A Tc dopant on a Ga site in GaN (charge +1, spin 1/2, about Cs symmetry, nucleus: Ga with 4 N at 1.93 to 1.98 Å, 3.15 Å from the atom with the most spin, mean of 4 alike) was studied in HSE (remark: the isotropic part lacks core polarization), where its isotropic ⁶⁹Ga hyperfine coupling a equals 18.8 MHz and its axial ⁶⁹Ga hyperfine coupling b (A∥ = a + 2b) equals 1.82 MHz. Within DD-PBE0 on HSE06 geometries, a P vacancy defect paired with a Cd dopant on a Ga site in GaP (charge +1, spin 1/2, about Cs symmetry, nucleus: Ga with 3 P at 2.31 to 2.32 Å, 4.3 Å from the atom with the most spin) (remark: this charge is never the stable one; the isotropic part lacks core polarization) is found to have an isotropic ⁶⁹Ga hyperfine coupling a of 27.8 MHz and an axial ⁶⁹Ga hyperfine coupling b (A∥ = a + 2b) of 24.4 MHz. Within DD-PBE0 on HSE06 geometries, O on As's site next to Si on Ga's site in zinc-blende GaAs (F-43m) (charge -1, spin 1/2, about Cs symmetry, nucleus: Ga with 4 As at 2.44 to 2.46 Å, 4.37 Å from the atom with the most spin, mean of 2 alike) (remark: this charge is never the stable one; the isotropic part lacks core polarization) is found to have an isotropic ⁶⁹Ga hyperfine coupling a of 84.0 MHz and an axial ⁶⁹Ga hyperfine coupling b (A∥ = a + 2b) of 2.39 MHz. A Zr dopant on a Ga site paired with a Li dopant on a Ga site in beta-Ga2O3 (charge +1, spin 1, on the Ga site with 4 O at a mean 1.84 Å and the Ga site with 6 O at a mean 2.00 Å, about C1 symmetry, nucleus: Ga with 6 O at 1.92 to 2.09 Å, 2.02 Å from the atom with the most spin) was studied in DD-PBE0 on HSE06 geometries (remark: the isotropic part lacks core polarization), where its isotropic ⁶⁹Ga hyperfine coupling a equals -31.7 MHz and its axial ⁶⁹Ga hyperfine coupling b (A∥ = a + 2b) equals -0.31 MHz.